Simulation summary

r2SCAN run on Ca2CuAl [Amm2, no. 38] finished: magnitude of CQ(Al) = 3.14 MHz, frequency of the uppermost Al NQR line = 0.941 MHz